Calculated properties

formula; space group; functional; cell volume per atom [A^3/atom]
triclinic (ClO2F)2(Cl2)(ClF3)2; P-1; r2SCAN+rVV10; 17